DFT results

compound  theory  remark  result
NH* → H* + N* on Mo(110)  harmonic transition-state theory on optB88-vdW//rev-vdW-DF2  the same calculation in rev-vdW-DF2 missed its lab check on barriers  log10 of the forward rate constant in s⁻¹ (200 °C) 2.0; log10 of the forward rate constant in s⁻¹ (300 °C) 4.0; log10 of the forward rate constant in s⁻¹ (400 °C) 5.4; log10 of the backward rate constant in s⁻¹ (300 °C, per site at unit coverages) 1.3
reaction Ru(C6H6)* + O* → Ru(cyclo[CCHCHCHCHCH])* + OH* on Ru(0001)  harmonic transition-state theory on rev-vdW-DF2  this method missed its lab check on barriers  log10 of the forward rate constant in s⁻¹ (200 °C, per site at unit coverages) -5.4; log10 of the forward rate constant in s⁻¹ (300 °C, per site at unit coverages) -2.2; log10 of the forward rate constant in s⁻¹ (400 °C, per site at unit coverages) 0.0; log10 of the backward rate constant in s⁻¹ (300 °C, per site at unit coverages) 2.4